Calculated properties

Task: estimate the MACE-MPA-0 (machine-learned potential) result for Mn$_4$FeCo$_3$Al$_4$ (space group #107).
Answer: polycrystalline transverse sound velocity 3.755 km s⁻¹ and elastic-constant Debye temperature T$_D$ 547.8 K

Task: estimate the vdW-DF result for CsKIn$_2$F$_6$ (space group #146).
Answer: polycrystalline transverse sound velocity 1.457 km s⁻¹ and elastic-constant Debye temperature T$_D$ 176.0 K

Q: What does PET-OMAD-S (machine-learned potential) give for Pd$_2$PtB$_2$ (space group #5)?
A: The polycrystalline transverse sound velocity is 2.191 km s⁻¹ and the elastic-constant Debye temperature T$_D$ is 323.1 K.

Q: What does DFT-PBEsol give for Mn4CuAl5 (space group P4/mmm)?
A: The polycrystalline transverse sound velocity is 3.898 km s⁻¹ and the elastic-constant Debye temperature T$_D$ is 552.3 K.

Q: What does PET-MAD-S 1.6 (machine-learned potential) give for ordered Ta$_{2.5}$Nb$_{0.5}$S$_4$ (space group #6)?
A: The polycrystalline transverse sound velocity is 2.834 km s⁻¹ and the elastic-constant Debye temperature T$_D$ is 349.2 K.

Task: estimate the MACE-MPA-0 (machine-learned potential) result for CdMg$_2$Zn$_2$O$_5$ (space group #5).
Answer: polycrystalline transverse sound velocity 2.762 km s⁻¹ and elastic-constant Debye temperature T$_D$ 392.3 K

Task: estimate the DFT-r2SCAN result for HfTiIr$_4$Ga$_2$ (space group #65).
Answer: polycrystalline transverse sound velocity 2.626 km s⁻¹ and elastic-constant Debye temperature T$_D$ 354.8 K

Task: estimate the PET-OMAD-S (machine-learned potential) result for Zr2HfNbSi4Bi4 (space group I4mm).
Answer: polycrystalline transverse sound velocity 2.666 km s⁻¹ and elastic-constant Debye temperature T$_D$ 321.8 K

Task: estimate the PET-OMat-S (machine-learned potential) result for Cu$_4$Hg$_2$Si$_2$S$_4$Te$_3$Se (space group #1).
Answer: polycrystalline transverse sound velocity 1.992 km s⁻¹ and elastic-constant Debye temperature T$_D$ 232.9 K

Q: What does DFT-PBEsol give for La3IrO7 (space group Cmcm)?
A: The polycrystalline transverse sound velocity is 2.785 km s⁻¹ and the elastic-constant Debye temperature T$_D$ is 382.5 K.

Task: estimate the DFT-r2SCAN result for Fe$_4$CoPdNi$_2$ (space group #107).
Answer: polycrystalline transverse sound velocity 2.626 km s⁻¹ and elastic-constant Debye temperature T$_D$ 384.7 K

Q: What does DFT-r2SCAN give for Pd6BC (space group P312)?
A: The polycrystalline transverse sound velocity is 2.267 km s⁻¹ and the elastic-constant Debye temperature T$_D$ is 321.8 K.

Task: estimate the SOGGA result for IrPTe (space group Pmn21).
Answer: polycrystalline transverse sound velocity 2.988 km s⁻¹ and elastic-constant Debye temperature T$_D$ 373.0 K

Task: estimate the SevenNet-l3i5+D3(BJ) (machine-learned potential) result for Cd$_4$OSe$_2$S (space group #7).
Answer: polycrystalline transverse sound velocity 1.492 km s⁻¹ and elastic-constant Debye temperature T$_D$ 173.8 K

Q: What does PET-MAD-S 1.6 (machine-learned potential) give for Ga3PtAg12 (space group Im-3m)?
A: The polycrystalline transverse sound velocity is 1.442 km s⁻¹ and the elastic-constant Debye temperature T$_D$ is 188.6 K.

Q: What does DFT-PBEsol give for Ti$_2$NbP (space group #63)?
A: The polycrystalline transverse sound velocity is 3.902 km s⁻¹ and the elastic-constant Debye temperature T$_D$ is 523.0 K.